| Compound | Space group | Case | Theory | Remark | Result |
|---|---|---|---|---|---|
| wurtzite AlN | P63mc | interstitial Mo, neutral | PBEsol | from a small supercell, whose images affect the defect strongly | radial distance R of the 3 nearest N atoms from Mo 2.19 Å; Mo–N stretching force constant for the 3 nearest N neighbors 12.5 eV/Å²; radial distance R of the 3 nearest Al atoms from Mo 2.26 Å; Mo–Al stretching force constant for the 3 nearest Al neighbors 15.1 eV/Å²; distance from Mo to each of its 4th through 6th closest N neighbors 2.31 Å; k_stretch(Mo–N) for the 4th–6th nearest N 5.6 eV/Å² |
| wurtzite gallium nitride | P63mc, #186 | molybdenum replacing gallium (Mo_Ga), charge state +3 | HSE06 | from a small supercell, whose images affect the defect strongly | radial distance R of the 4 nearest N atoms from Mo 1.86 Å; Mo–N stretching force constant for the 4 nearest N neighbors 19.7 eV/Å² |